Task: estimate the r²SCAN result for hexagonal Ba3IrC3N3 (space group P6_3/m).
Answer: mean energy of the longitudinal polar phonons 30 meV

Q: What does r²SCAN give for rhombohedral Sn3PO4F3 (space group R3)?
A: The mean energy of the longitudinal polar phonons is 39 meV.

Q: What does r²SCAN+rVV10 and r²SCAN give for La5InSe8 (space group I-4)?
A: The mean energy of the longitudinal polar phonons is 22 meV.

Q: What does r²SCAN give for Pr4O4Se3 (space group Amm2)?
A: The mean energy of the longitudinal polar phonons is 34 meV.

Q: What does r²SCAN give for hexagonal LaTeF (space group P-6m2)?
A: The mean energy of the longitudinal polar phonons is 28 meV.

Task: estimate the r²SCAN+rVV10 and r²SCAN result for monoclinic Sn3BaS4 (space group Pm).
Answer: mean energy of the longitudinal polar phonons 27 meV

Task: estimate the r²SCAN+rVV10 and r²SCAN result for monoclinic Sn2Ba3S7 (space group P2_1/c).
Answer: mean energy of the longitudinal polar phonons 23 meV

Q: What does r²SCAN give for trigonal NbTaMgBa3O9 (space group P3m1)?
A: The mean energy of the longitudinal polar phonons is 70 meV.

Task: estimate the r²SCAN result for MgZnPtO4 (space group Imma).
Answer: mean energy of the longitudinal polar phonons 55 meV

Q: What does r²SCAN+rVV10 and r²SCAN give for monoclinic C4H5LiO6 (space group P2_1)?
A: The mean energy of the longitudinal polar phonons is 61 meV.

Q: What does r²SCAN give for Al2S3 (space group I41/amd)?
A: The mean energy of the longitudinal polar phonons is 56 meV.

Task: estimate the r²SCAN result for rhombohedral ZrBaO3 (space group R-3c).
Answer: mean energy of the longitudinal polar phonons 69 meV